First-principles data

With r2SCAN+rVV10, we obtain for hexagonal SrPdSb (space group #194) a near-Fermi-level density of states (DOS, window half-width ≈ 0.4 eV) of 0.690 states/eV per atom.
With HSE06 hybrid DFT, we obtain for the neutral Vac_V defect (next to 2 Al and 6 V) in orthorhombic V7Al (space group #65) (32-atom cell) a near-Fermi-level density of states (DOS, window half-width ≈ 0.4 eV) of 0.878 states/eV per atom.
With HSE06 hybrid DFT, we obtain for a neutral Y vacancy in Y2ZrZn3 (space group P-3m1) (36-atom cell) a near-Fermi-level density of states (DOS, window half-width ≈ 0.4 eV) of 0.733 states/eV per atom.
Calculations on Cu12Al3Ge (space group Im-3m) with DFT (PBEsol) yield a near-Fermi-level density of states (DOS, window half-width ≈ 0.4 eV) of 0.287 states/eV per atom and a ΔE_mix vs. Pm-3m Cu3Ge and Pm-3m Cu3Al of 1.481 meV per atom.
With r2SCAN meta-GGA, we obtain for Sr2PdNiAs4 (space group Pm) a near-Fermi-level density of states (DOS, window half-width ≈ 0.4 eV) of 0.384 states/eV per atom.
Calculations on cubic InGa2 (space group #227) with WC (remark: doubtful) yield a near-Fermi-level density of states (DOS, window half-width ≈ 0.4 eV) of 0.466 states/eV per atom.
With DFT-LDA, we obtain for Cd substituting for In (site 2 of 4) in Ni6CuIn5 (space group P-6m2) (1 in 15) a near-Fermi-level density of states (DOS, window half-width ≈ 0.4 eV) of 0.610 states/eV per atom.
Calculations on monoclinic Zr3Ir (space group #5) with r2SCAN meta-GGA yield a near-Fermi-level density of states (DOS, window half-width ≈ 0.4 eV) of 1.087 states/eV per atom.
Calculations on La4PtNi3 (space group Pmm2) with HISS (remark: doubtful: it relaxed to a cell whose proportions differ from the given one's by over 8%) yield a near-Fermi-level density of states (DOS, window half-width ≈ 0.4 eV) of 0.588 states/eV per atom.
With DFT (PBEsol), we obtain for the Mg_Si defect in hexagonal Ti3C2Si (space group #194) (1 in 8) a near-Fermi-level density of states (DOS, window half-width ≈ 0.4 eV) of 0.327 states/eV per atom.
With r2SCAN meta-GGA, we obtain for orthorhombic ZrRh8Sb2 (space group #71) a near-Fermi-level density of states (DOS, window half-width ≈ 0.4 eV) of 0.748 states/eV per atom.
Calculations on the Si_Ga defect (site 2 of 3) in tetragonal HfRh4Ga3 (space group #123) (1 in 12) with r2SCAN+SOC yield a near-Fermi-level density of states (DOS, window half-width ≈ 0.4 eV) of 0.360 states/eV per atom.
Calculations on the In_Ge defect (9-fold site) in hexagonal LaNi6Ge4 (space group #187) (1 in 12) with r2SCAN+SOC yield a near-Fermi-level density of states (DOS, window half-width ≈ 0.4 eV) of 0.575 states/eV per atom.
Calculations on monoclinic Mo3Al8 (space group #12) with HSE06 hybrid DFT yield a near-Fermi-level density of states (DOS, window half-width ≈ 0.4 eV) of 0.070 states/eV per atom.
With SOGGA, we obtain for Sc3SiS2 (space group Immm) a near-Fermi-level density of states (DOS, window half-width ≈ 0.4 eV) of 0.329 states/eV per atom.
Calculations on the neutral Al_Ga defect in rhombohedral CaPd4Ga2Al (space group #166) (32-atom cell) with HSE06 hybrid DFT yield a near-Fermi-level density of states (DOS, window half-width ≈ 0.4 eV) of 0.248 states/eV per atom.
With DFT (PBEsol), we obtain for monoclinic Y3Cu9ZnGa5 (space group #12) (close pair) a near-Fermi-level density of states (DOS, window half-width ≈ 0.4 eV) of 0.482 states/eV per atom and a pair interaction energy E_int (negative values indicate attraction) of 0.035 eV.
With TM, we obtain for cubic Ta4InSe4S4 (space group #216) a near-Fermi-level density of states (DOS, window half-width ≈ 0.4 eV) of 0.560 states/eV per atom.
With HSE06 hybrid DFT, we obtain for the Pd_Ge defect in A15 V3Ge (space group #223) (1 in 8) a near-Fermi-level density of states (DOS, window half-width ≈ 0.4 eV) of 0.727 states/eV per atom.
Calculations on S substituting for Cl in Rb2NbCl6 (space group Fm-3m) (1 in 24) with HSE06 hybrid DFT (remark: doubtful: the cells may be in different spin or electronic states, so their differences needn't come from the stated change) yield a near-Fermi-level density of states (DOS, window half-width ≈ 0.4 eV) of 0.426 states/eV per atom.
With r2SCAN meta-GGA, we obtain for tetragonal Ba2Au5As3 (space group #115) a near-Fermi-level density of states (DOS, window half-width ≈ 0.4 eV) of 0.295 states/eV per atom.
Calculations on the N_S defect (6-fold site) in hexagonal Nb3S4 (space group #176) (1 in 16) with DFT (PBEsol) yield a near-Fermi-level density of states (DOS, window half-width ≈ 0.4 eV) of 0.408 states/eV per atom.
With r2SCAN+SOC, we obtain for the neutral V_W defect in tetragonal Nb5W2 (space group #139) (35-atom cell) a near-Fermi-level density of states (DOS, window half-width ≈ 0.4 eV) of 1.041 states/eV per atom.
With r2SCAN meta-GGA, we obtain for NiAg3Al (space group Cm) a near-Fermi-level density of states (DOS, window half-width ≈ 0.4 eV) of 0.660 states/eV per atom.